DFT results

formula & symmetry & theory & result \\
\hline
Ga$_{2}$AlP$_{2}$As & P3m1 & PBEsol & shear sound speed (polycrystalline) 3.443 km/s; θ$_{D}$^el 412.5 K \\
Sr$_{2}$CaNi$_{3}$Si$_{6}$ & C2/m & LDA & volume 18 A^3/atom \\